DFT results

At the DFT-r2SCAN level, orthorhombic Y2PtGe3 (space group Fmmm) shows a density of states at the Fermi energy of 0.43 per eV per atom. According to DFT-r2SCAN, monoclinic Pd3GaSb (space group P21/m) has a density of states at the Fermi energy of 0.31 per eV per atom. According to DFT-r2SCAN, TiCrP (space group Pnma) has a density of states at the Fermi energy of 0.27 per eV per atom. At the DFT-r2SCAN level, monoclinic Y2Co2SnSiC (space group Cm) shows a density of states at the Fermi energy of 0.49 per eV per atom. At the DFT-r2SCAN level, hexagonal ZrTiCSb (space group P-6m2) shows a density of states at the Fermi energy of 0.57 per eV per atom. At the DFT-r2SCAN level, La4Pd (space group I4/m) shows a density of states at the Fermi energy of 1.01 per eV per atom. According to DFT-r2SCAN, monoclinic Fe3PdAs4 (space group Pm) has a density of states at the Fermi energy of 0.30 per eV per atom. According to DFT-r2SCAN, hexagonal LaCo4Ga (space group P-6m2) has a density of states at the Fermi energy of 0.90 per eV per atom.